DFT results

| crystal | system | method | remark | principal ⁶⁹Ga hyperfine value (smallest in size) [MHz] | principal ⁶⁹Ga hyperfine value (middle in size) [MHz] | principal ⁶⁹Ga hyperfine value (largest in size) [MHz] |
|---|---|---|---|---|---|---|
| hexagonal gallium nitride | substitutional As impurity at the N site (As_N), charge +1, spin 1/2, about C1 symmetry, nucleus: Ga with 3 N at 1.91 to 1.93 Å and 1 As at 2.31 Å, 2.31 Å from the atom with the most spin | HSE06 | the isotropic part lacks core polarization | -35.8 | -79.9 | -81.3 |
| beta-gallium oxide | Ga vacancy neighboring a substitutional N impurity at the O site (V_Ga–N_O), charge +3, spin 1/2, on the Ga site with 4 O at a mean 1.84 Å and the O site with 3 Ga at a mean 1.91 Å, about Cs symmetry, nucleus: Ga with 5 O at 1.89 to 2.04 Å, 3.22 Å from the atom with the most spin | HSE06 | the isotropic part lacks core polarization | 8.75 | 8.91 | 13.4 |